First-principles data

Calculations on WF(ads) on Si-terminated t-WSi2(112) (O precoverage = 9.6 nm⁻²) (1.24 nm² cell) with rev-vdW-DF2 (remark: the surface itself rearranges; the layer rearranges into a lower form than its reference; an adsorbed state may be short-lived; the search may have missed a lower arrangement of the layer; may include a further rebuilding of the surface) yield a d_min(W–Si), adsorbate W to surface Si of 2.42 Å, a shortest W-W bond length at the adsorbate/surface interface of 2.60 Å and a d(W–F) in the adsorbate of 1.87 Å.